PtS2 monolayer on a polar CuBiP2S6 monolayer, √3×√3 on 1×1 cells, rotated by 30°, the polar layer strained to fit, the polar layer's dipole away from PtS2, which lies on its side without the Cu / HSE06 on r2SCAN+rVV10 geometries (remark: not checked against measurements) / calculated band gap: 2.31 eV
antipolar orthorhombic (Pbca) ZrO2 with Al on 6.25% of the cation sites and W on 3.12% of the cation sites, stress-free, one quasi-random Zr29Al2WO64 cell / HSE06 on r2SCAN+rVV10 geometries (remark: not checked against measurements) / calculated band gap (counting any defect levels): 4.11 eV
a bilayer of H-WSeTe (Te-W-Se from the bottom) on H-WSeTe (Se-W-Te from the bottom) in AbA CbC stacking, sites lettered from the bottom, anions in capitals / HSE06 on r2SCAN+rVV10 geometries (remark: not checked against measurements) / calculated band gap: 1.79 eV
tetragonal (P42/nmc) ZrO2 with N on 1.56% of the anion sites and Cl on 1.56% of the anion sites, stress-free, Zr32O62NCl cell / HSE06 (remark: not checked against measurements; the tetragonal cell is distorted, and is tetragonal only on average) / calculated band gap (counting any defect levels): 5.34 eV
AP-stacked CdI2-type ZnBr2-on-ZrS2 bilayer in the AbC AcB registry, sites lettered from the bottom, anions in capitals, strained to a common lattice / rev-vdW-DF2 (remark: not checked against measurements) / calculated band gap: 1.21 eV
6-layer stack of BN in Ab Bc Ca Ab Ca Bc stacking, sites lettered from the bottom, anions in capitals / rev-vdW-DF2 with spin-orbit coupling (remark: not checked against measurements) / calculated band gap: 3.95 eV
α-In2Se3-structured AlGaS2Se monolayer ordered S-Al-Se-Ga-S from its bottom face, the polar form is the one with its fourfold metal below, in the reversed form with its fourfold metal above, on the polar form's lattice / HSE06 on r2SCAN+rVV10 geometries (remark: not checked against measurements) / calculated band gap: 2.15 eV
perovskite SrZrO3 with 2 Sc for Zr and 1 O vacancy in 8 formula units, lowest arrangement found, stress-free, space group Pm / DD-PBE0 on r2SCAN+rVV10 geometries (remark: not checked against measurements) / calculated band gap: 5.06 eV
antipolar orthorhombic (Pbca) Hf0.5Zr0.5O2 with Al on 6.25% of the cation sites and Ta on 6.25% of the cation sites, clamped to the polar phase's (001) plane at +2% biaxial strain, in its own lowest orientation, one quasi-random Hf14Zr14Al2Ta2O64 cell / HSE06 on r2SCAN+rVV10 geometries (remark: not checked against measurements) / calculated band gap (counting any defect levels): 5.16 eV
Zn/Hf co-doped rocksalt Al0.75Sc0.25N with 2.08% Zn and 2.08% Hf on the cation sites, stress-free, one quasi-random Al34Sc12HfZnN48 cell / HSE06 on r2SCAN+rVV10 geometries (remark: this method missed its lab check) / calculated band gap (counting any defect levels): 2.76 eV
Sc- and Cl-doped o-ZrO2 (Pca2₁), Sc on 6.25% of cation sites and Cl on 3.12% of anion sites, stress-free, one quasi-random Zr30Sc2O62Cl2 cell, lowest unconstrained path found for polarization reversal in 32 formula units / HSE06 on r2SCAN+rVV10 geometries / calculated band gap (at the transition state): 5.30 eV
tetragonal polymorph of Hf0.25Zr0.75O2 (P42/nmc) with silicon replacing 6.25% of the host cations, stress-free, one quasi-random Zr23Hf7Si2O64 cell / LDA (remark: not checked against measurements) / calculated band gap (counting any defect levels): 4.09 eV